| Formula | Symmetry | Theory | Formation energy from the elements [eV atom⁻¹] |
|---|---|---|---|
| ordered Mg₀.₄Hg₀.₄Zn₀.₂Te | Cm | PET-OMat-S (machine-learned potential) | -0.5 |